DFT results

* α-cristobalite SiO2 (101) with silanol number α_OH = 4.9 nm⁻² (single silanols), O atom (in C3H9O5Si; bonded to 2 O) of the adsorbed product of the step O-SiMe(OMe)2* + O3 → O-Si(OMe)2(OOOMe)* (earlier: SiMe(OMe)3 binds at O-H and loses OMe as MeOH), adsorbate coverage of 0.61 per nm²: HSE06 ΔSCF on r2SCAN+rVV10 geometries (remark: not checked against measurements; the product may have lower forms; less sure, as electrons probably drifted into a level that the hole pulls down) core-level O 1s binding-energy shift (relative to O bonded to 2 O in gaseous O3) -6.55 eV